Simulation summary

[DFT (r2SCAN)] CMo (R3m): calculated band gap = 0.0 eV; vs experiment: CMo (phase not stated): band gap 0 eV (a metal, no gap)
[r2SCAN+rVV10] AsPdSi (P213): density = 6.66 g/cm³, energy above competing phases = 225 meV/atom, cohesive energy = 4.28 eV/atom, states at Fermi level = 0.65 per eV per atom
[r2SCAN, of the electrons alone, at long wavelengths] orthorhombic ClNaO4 (Cmcm): refractive index = 1.473, birefringence = 0.015; vs experiment: refractive index 1.4617 (orthorhombic, at 589 nm), size of the birefringence 0.012
[hybrid DFT (HSE06)] GeLi2S3 (Cmc21): calculated least direct gap = 2.29 eV